DFT results

Crystal  Case  Theory  Remark  min. Co-Co bond distance [Å]  Maximum bond distance r_max(Co–Co) [Å]  Cobalt–chlorine bond distance to the adsorbate [Å]
clean Co(0001)  surface Co atom (bonded to 9 Co, and to Cl of the adsorbate; 0.1 Å above the adsorbate-free surface's top heavy atom; one of 3 alike) beside reacted SiMe3Cl (split into C2H6Si (on Co), CH3 (on Co) and Cl (on Co)), adsorbate coverage of 1.19 per nm²  r2SCAN+rVV10  other products may be lower  2.41  2.56  2.33